First-principles data

With HSEsol, we obtain for a two-dimensional crystal of TiP2O6F2 (space group P-3) (1 layer thick) an ionization potential (IP) of 9.69 eV.
With HSE06, we obtain for arsenic substituting for sulfur (4-fold site) in YCuS2 (space group Pnma) (1 out of 16) (remark: doubtful) a M_tot per cell of 0.500 μ_B and a highest spin magnetic moment among all atomic sites of 0.155 μ_B.
Calculations on a (010) slab of Sc6PtCu5 (space group Cmmm) (d_slab = 13.6 Å) with PBEsol yield a mean density of states in a window of roughly ±0.2 eV centred on E_F of 0.814 states/eV per atom.
With r2SCAN, we obtain for lithium substituting for gallium (site 2 of 3) in Ba2In3Ga4Sn (space group C222) (1 out of 12) a mean density of states in a window of roughly ±0.4 eV centred on E_F of 0.299 states/eV per atom.
With SCAN+rVV10, we obtain for neutral interstitial hydrogen in HfSeTe (space group C2/m) (calculated in a cell of 36 atoms) a mean density of states in a window of roughly ±0.4 eV centred on E_F of 0.199 states/eV per atom.
Calculations on a (10-10) slab of Zr3PdAu2Zn3 (space group P-62m) (d_slab = 6.4 Å) with HSE06 yield a mean density of states in a window of roughly ±0.2 eV centred on E_F of 0.659 states/eV per atom.
With r2SCAN, we obtain for a neutral native lutetium interstitial in La3LuO6 (space group R-3) (calculated in a cell of 40 atoms) a maximum change in position of a host atom of 0.622 angstrom.
With EAM (force field), we obtain for a (11-20) slab of CoAg (space group P3m1) (d_slab = 4.0 Å) a γ_surf of 1.42 J/m².